First-principles data

compound & symmetry & system & theory & result \\
\hline
YPd2Tl3 & P6/mmm & - & DFT-LDA & density of states within about 0.2 eV of the Fermi level 0.489 states/eV per atom \\
BaPt2Sb2 & I4/mmm & - & MS2 & density of states within about 0.2 eV of the Fermi level 0.447 states/eV per atom \\
TiPtSe2Te2 & P-3m1 & - & r²SCAN+rVV10 & density of states within about 0.2 eV of the Fermi level 0.263 states/eV per atom \\
Mo$_2$SnS$_6$ & P$\bar{3}$m1 & - & r²SCAN+rVV10 & density of states within about 0.2 eV of the Fermi level 0.272 states/eV per atom \\
VGaGe & P3$_1$12 & - & DFT (PBEsol) & density of states within about 0.2 eV of the Fermi level 0.593 states/eV per atom \\
Ca$_2$PtAu & Amm2 & +2.4% uniaxial strain along [100], other dimensions held & DFT (PBEsol) & density of states within about 0.2 eV of the Fermi level 0.355 states/eV per atom; mean Fermi velocity 6.768 10⁵ m/s; energy relative to the unstrained cell 3.910 meV/atom; uniaxial stress, positive in tension 2.256 GPa \\
La$_4$Au$_3$Cu & Pmm2 & - & optB88-vdW & density of states within about 0.2 eV of the Fermi level 0.812 states/eV per atom \\
TiMnFe4 & F-43m & +1.12% shear strain between [001] and [110] & DFT (PBEsol) & density of states within about 0.2 eV of the Fermi level 0.850 states/eV per atom; spin polarisation near the Fermi level 16.39 %; largest spin moment on one atom 3.185 μB; energy relative to the unstrained cell 0.531 meV/atom; shear stress 1.257 GPa \\
NbCoPtAl & F$\bar{4}$3m & - & WC & density of states within about 0.2 eV of the Fermi level 0.889 states/eV per atom; mean Fermi velocity 2.465 10⁵ m/s; spin polarisation near the Fermi level -54.68 %; largest spin moment on one atom 1.253 μB \\
Mg$_5$NiIn & P4/mmm & +1.5% biaxial strain in the (001) plane & DFT-LDA & density of states within about 0.2 eV of the Fermi level 0.400 states/eV per atom \\
La$_2$Al$_2$Ge & Cmcm & - & BLYP & density of states within about 0.2 eV of the Fermi level 0.763 states/eV per atom \\
WPt$_2$SSe$_5$ & P3m1 & - & DFT-LDA & density of states within about 0.2 eV of the Fermi level 0.147 states/eV per atom \\